When the (100) face of silicon carbide (C2/m) (19.9 Å film) is calculated with PBEsol, the ionization energy is 4.05 eV. Experiment gives SiC (phase not stated) an ionisation energy of 6.5 eV (approximate value). When a sheet of InGaS2 (R3m) (1 layer) is calculated with PBE0@PBE, the computed band gap is 3.58 eV. We ran PET-OMAD-S (machine-learned potential) on the (010) face of HfZrN₂ (C2/m) (6.4 Å film) and found that its surface energy is 2.84 J/m². We ran vdW-DF-C09 on the (001) surface of galena (PbS) (Fm-3m) (11.8 Å film) and found that its computed smallest direct gap is 1.417 eV. Measurements on bulk PbS (rocksalt, Fm-3m) find a smallest direct gap of 0.41 eV (300 K). When a neutral vacant O site (VO) (next to 4 Mg and 2 Mn) in Mg₃MnO₄ (Pm3̄m) (32-atom cell) is calculated with PBEsol, the net spin moment of the cell is 0.001 μB and the largest spin moment on one atom is 4.244 μB. When a neutral Sb-on-Bi antisite (SbBi) in bismuth antimonide (R3m) (32-atom cell) is calculated with PBEsol (remark: doubtful: the k-points may have missed a band edge, or a crossing of bands), the computed gap between filled and empty levels is 0.049 eV. We ran PBEsol on the (100) face of epsilon-hafnium dihydride (I4/mmm) (6.9 Å film) and found that its work function is 3.25 eV. We ran PBE on YScAlN3 (P3m1) (remark: doubtful: it includes the strain energy of another functional's geometry) and found that its formation energy is -1.66 eV per atom. When the (100) face of NbWCr₂N₂ (P4/nmm) (4.5 Å film) is calculated with PBE (remark: doubtful), the work function is 4.26 eV. When a neutral Sb-on-As antisite (SbAs) (site 1 of 3) in In₅PAs₃Sb (Cm) (30-atom cell) is calculated with PBE0, the computed widest gap near the Fermi level is 0.697 eV and the computed gap between filled and empty levels is 0.697 eV. When a neutral vacant Si site (VSi) (next to 1 Co, 1 Ir, 2 Ni and 6 Si) in IrCoNiSi₆ (Imm2) (36-atom cell, from the pure elements) is calculated with r²SCAN (remark: doubtful: it includes the strain energy of another functional's geometry), the formation energy is 2.03 eV. When an atomically thin sheet of Ga₂SeS is calculated with HSE06 (remark: doubtful), the ionization energy is 6.61 eV. We ran PBE on a Cd substitutional on Tl (CdTl) in thallium iodide (I4/mmm) (under +1% of biaxial strain in the (001) plane, 1 in 16) (remark: doubtful) and found that its net spin moment of the cell is 0.500 μB and its largest spin moment on one atom is 0.200 μB. We ran PET-OMat-S+D3(BJ) (machine-learned potential) on a neutral Si-on-Sn antisite (SiSn) (site 1 of 3) in Sn₃GeSi₂N₈ (Pm) (28-atom cell, from the pure elements) and found that its formation energy is -3.10 eV. We ran WC on the (010) surface of Ga2AlAsSb2 (Imm2) (8.5 Å film) and found that its electron affinity is 3.91 eV. We ran HSE06@PBE on the (100) face of monoclinic gallium oxide (11.9 Å film) and found that its computed band gap is 3.97 eV. Measurements on bulk Ga2O3 (β, C2/m) find an optical gap of 4.7 eV (single crystal, (100) face, UV transmission).